First-principles data

(101)-oriented α-cristobalite SiO2 with a single-silanol surface concentration of 4.9 × 10¹⁴ cm⁻², F atom (in a molecule with no bond to the surface; bonded to I; F-I 1.83 Å) of intact adsorbed IF5, coverage 0.61 per nm² by r2SCAN ΔSCF on r2SCAN+rVV10 geometries (remark: not checked against measurements; less sure, as electrons probably drifted into a level that the hole pulls down) -> F 1s core-electron binding energy shift (ΔCEBE) from F attached to I by a bond of 1.83 Å in gaseous IF5 -1.21 eV, final-state (screening) part of the F 1s shift (relative to F bonded to I in gaseous IF5, 1.83 Å from its heavy neighbour) -0.78 eV
hydroxylated monoclinic ZrO2 (-111) facet with 4.5 μ-OH groups per nm², F atom (bonded to C, and to Zr of the surface) of intact adsorbed hexafluorobutadiene, coverage 0.75 per nm² by HSE06 ΔSCF on r2SCAN+rVV10 geometries (remark: not checked against measurements) -> F 1s core-electron binding energy shift (ΔCEBE) from F attached to C by a bond of 1.31 Å in gaseous C4F6 -3.42 eV
bare hexagonal La2O3(0001), F atom (in F5Mo; bonded to Mo, and to 2 La of the surface; F-Mo 1.93 Å, F-surface La 2.84 to 2.87 Å; one of 2 alike) of reacted MoF6 (split into F5MoO (with O from the slab, on La) and F (on La)), coverage 0.83 per nm² by PBEsol ΔSCF on r2SCAN+rVV10 geometries (remark: not checked against measurements; other products may be lower; a little less sure, as it converged slowly) -> E_B(F 1s) − E_B(F 1s, F bonded to Mo in MoF6 gas) -2.33 eV
bare W(110) slab, F atom (bonded to 2 W of the surface; one of 2 alike) of reacted hexafluorobutadiene (split into 3 × F (on W) and C4F3 (on W)), coverage 0.88 per nm² by r2SCAN ΔSCF on r2SCAN+rVV10 geometries (remark: not checked against measurements; other products may be lower) -> core-level F 1s binding-energy shift (relative to F bonded to C in gaseous C4F6, a weighted mean over 6 such atoms, after adding the adsorbate-free surface's work function) -5.19 eV, initial-state part of the F 1s shift (relative to F bonded to C in gaseous C4F6, a weighted mean over 6 such atoms, after adding the adsorbate-free surface's work function) -1.28 eV, final-state (screening) part of the F 1s shift (relative to F bonded to C in gaseous C4F6, a weighted mean over 6 such atoms, after adding the adsorbate-free surface's work function) -3.91 eV
bare anatase-phase TiO2 (101) substrate, F atom (bonded to C; one of 4 alike) of intact adsorbed hexafluorobutadiene, coverage 0.86 per nm² by r2SCAN ΔSCF on r2SCAN+rVV10 geometries (remark: not checked against measurements; at best metastable, as a reacted form is lower) -> F 1s chemical shift referenced to F bonded to C in gas-phase C4F6 (F–C 1.31 Å) -0.30 eV, initial-state part of the F 1s shift (relative to F bonded to C in gaseous C4F6, F-C 1.31 Å) 0.67 eV, final-state (screening) part of the F 1s shift (relative to F bonded to C in gaseous C4F6, F-C 1.31 Å) -0.97 eV
amorphous Si3N4 with 4.3 F and 4.3 NH per nm², F atom (bonded to Si of the surface) of reacted WF6 (split into F5W (on N) and F (on Si)), coverage 0.86 per nm² by PBEsol ΔSCF on r2SCAN+rVV10 geometries (remark: not checked against measurements; one small patch, and a learned potential made the glass; the surface is metastable, as it has a lower form; other products may be lower) -> E_B(F 1s) − E_B(F 1s, F bonded to W in WF6 gas) -2.23 eV
bare NiAl(110) surface, F atom (bonded to 2 Al of the surface) of reacted hexafluorobutadiene (split into 2 × F (on Al) and C4F4 (on Al and Ni)), coverage 1.08 per nm² by r2SCAN ΔSCF on r2SCAN+rVV10 geometries (remark: not checked against measurements; other products may be lower) -> ΔE_B(F 1s) + Φ(adsorbate-free surface), relative to gaseous C4F6 F bonded to C at 1.35 Å -3.94 eV, initial-state part of the F 1s shift (relative to F bonded to C in gaseous C4F6, F-C 1.35 Å, after adding the adsorbate-free surface's work function) -0.58 eV, final-state (screening) part of the F 1s shift (relative to F bonded to C in gaseous C4F6, F-C 1.35 Å, after adding the adsorbate-free surface's work function) -3.36 eV
wurtzite beryllia, fluorine–boron complex (F_O–B_Be), charge 0, atom: F with 3 Be at 1.66 to 1.72 Å, part of the defect by r2SCAN ΔSCF (remark: such values missed their lab check, which had only other elements) -> F 1s XPS chemical shift vs. F on the O site (q = +1) -1.08 eV, initial-state term of ΔE_B(F 1s) (reference: F on the O site, defect charge +1) -1.34 eV, final-state contribution to the F 1s core-level shift relative to F on the O site in charge state +1 0.26 eV